DFT results

When Al0.5In0.5N (alloy, wurtzite, P63mc) is measured, the optical gap is 2.56 eV (film, sputtered on sapphire, degenerate n-type 10^20-10^21 cm-3, Burstein-Moss shifted).
Q: What does r2SCAN meta-GGA give for the (11-20) surface of InAlN2 (R3m) (8.3 Å film)?
A: The theoretical lowest direct bandgap is 1.166 eV.

Q: What does DFT (PBEsol) give for Pb-site Ga (GaPb) (site 3 of 5) in ordered PbZr0.6Ti0.4O3 (Cm) (1 in 5) (remark: doubtful)?
A: The maximum site-projected spin moment is 0.143 μ_B.

Q: What does PW91 give for the (11-20) surface of bismuth phosphide BiP (R3m) (6.1 Å film) (remark: doubtful: it includes the strain energy of another functional's geometry)?
A: The surface formation energy is 0.51 J/m2.

Q: What does DFT (PBE) give for Zr-site Hf (HfZr) in H7OZr4 (P-43m) (1 in 8) (remark: doubtful)?
A: The mean density of states in a window of roughly ±0.4 eV centred on E_F is 0.293 states/eV per atom.